r2SCAN run on MoP (molybdenum phosphide) (P-6m2, No. 187), Bi on the Mo site (Bi_Mo), element-rich limits at μi = μi(pure element) or where a vacancy formation energy reaches zero, other compounds neglected (remark: not checked against measurements) finished: defect formation energy of dissolved Bi, Mo-rich chemical potentials, bulk Bi reference = 6.19 eV, defect formation energy of dissolved Bi, P-rich chemical potentials, bulk Bi reference = 4.78 eV